LDA on rescaled PBEsol geometries gives the step edge parallel to [1-210] (vicinal tilt toward (10-10)) between (10-11) terraces of Co (P6_3/mmc, No. 194) (unreconstructed, terrace ending in a close pair of planes, one layer high, from the vicinal (40-43) surface with terraces 17.0 Å wide, second lowest-energy edge termination in PBEsol, whose least coordinated atom is Co with 6 neighbours) (remark: such dipoles came out smaller than the few measured ones) a step dipole moment per repeat unit (positive when it reduces the work function) of 0.218 D.
HISS predicts that Mg on In's site next to a vacancy of In in bixbyite In2O3 (Ia-3) (on the In site with 6 O neighbours at a mean 2.18 Å and the In site with 6 O neighbours at a mean 2.19 Å, net spin 3 μB at charge +1 and 2 μB at charge 0) (remark: the same atoms are lower as another defect; such values missed their lab check) has an emission FWHM at 0 K for electron capture in charge state +1 of 0.50 eV.
r2SCAN+rVV10 gives (Sc, Li) co-doped anatase TiO2 (1 Sc_Ti + 1 Li_i in 16 f.u.) (lowest arrangement found, stress-free) (remark: this method missed its lab check; the rutile cell can't hold a distortion that may lower it; these methods wrongly put other TiO2 phases below rutile) a ΔE_tot w.r.t. the rutile-type phase of -22.6 meV per formula unit.
r2SCAN+rVV10 predicts that AlMe2(OiPr) adsorbed on bare β-Si3N4(0001) (coverage 0.67 per nm², reacted: split into Al (on N), 2 × CH3 (on Si) and C3H7O (on Si), 2 Al-C and 1 Al-O bonds opened) (remark: not checked against measurements; counts from the monomer, though the vapour can be largely dimers; the surface is metastable, as it has a lower form; other products may be lower) has an energy of reactive adsorption from the gas phase, negative for exothermic adsorption of -7.83 eV.
rev-vdW-DF2 predicts that solid Mn(hfac)2(H2O)2 (molecular crystal, space group C2/c, 2 formula units per primitive cell, an ordered model of a disordered crystal) (remark: this method missed its lab check on differences between like compounds; this functional's sublimation energies depend on the pseudopotentials) has a static-lattice sublimation energy of 173.0 kJ/mol, a heat of sublimation at 298 K (approximated as static energy − 2RT) of 168.1 kJ/mol, a static sublimation energy without molecular relaxation of 208.3 kJ/mol and a monomer relaxation energy E(optimized) − E(crystal geometry) of -35.3 kJ/mol.
r2SCAN predicts that a Ga atom (bonded to 4 O at 1.82 to 1.85 Å) in amorphous Ga-Zn oxide (Ga:Zn = 1:5) (defect-free, quenched sample 3) (remark: such values missed their lab check; a learned potential made the glass) has a C_Q(⁷¹Ga) of -7.5 MHz and an electric field gradient asymmetry parameter of 0.56.
DD-PBE0 on HSE06 geometries predicts that the Sc_Hf–Si_Hf complex in HfZrO4 (Pc, No. 7) (polar orthorhombic phase, Hf and Zr in alternate (001) planes, charge 0, spin 1/2, about C1 symmetry, nucleus: Zr with 7 O at 2.01 to 2.50 Å, 2.5 Å from the atom with the most spin) (remark: a lower, rearranged state exists; the isotropic part lacks core polarization) has a ⁹¹Zr dipolar hyperfine term T (A∥ = a_iso + 2T) of -0.37 MHz.
r2SCAN predicts that interstitially incorporated Nb in amorphous Ru50Zr50 (relaxed from the largest voids, mean over sites) (remark: this method missed its lab check; a learned potential made the glass; some hops end in hardly any well; single hops understate the barrier to diffusion) has a lowest single-hop migration barrier of 1.29 eV.
HSE06 gives Ge on Mg's site in MgZn7Se8 (F-43m) (an ordered alloy) (remark: a further charge may be stable) a highest stable charge q of 2 e and a lowest charge state that is stable of 0.00 e.
HSE06//r2SCAN+rVV10 gives the removal of one surface atom as GeS(g) on S/Ge(100), coverage 9.4 S nm⁻², adsorbed on the clean p(2×2) buckled-dimer reconstruction (1.28 nm² cell) (remark: not checked against measurements; a rebuilt layer, which a real surface needn't reach; an upper bound) a removal energy at the easiest site found, with any ligands taken from the surface of 2.63 eV.
r2SCAN+rVV10 predicts that polar orthorhombic (Pca2_1) HfO2, Mg on 3.12% of cation sites, compensating O vacancies on 1.56% of O sites, uncompensated O vacancies on 1.56% of O sites (stress-free, one quasi-random Hf31MgO62 cell, single domain, axis 1 the long one and 3 along the polarization as counted from fluorite) (remark: not checked against measurements) has a second-order elastic constant C11 of 388 GPa, a second-order elastic constant C22 of 396 GPa, a second-order elastic constant C33 of 394 GPa, a second-order elastic constant C23 of 131 GPa, a second-order elastic constant C13 of 117 GPa and a second-order elastic constant C12 of 151 GPa.
optB88-vdW//rev-vdW-DF2 predicts that the reaction H2O* → OH* + H* on Ru(10-15) precovered with 1.2 dmpd per nm² (1.69 nm² cell, dmpd: 2,4-dimethylpentadienyl) (remark: the same calculation in rev-vdW-DF2 missed its lab check on clean surfaces' barriers; the clean surface's cell may differ in width) has a transition-state energy relative to that on the clean surface, both referenced to the gas phase of 0.09 eV.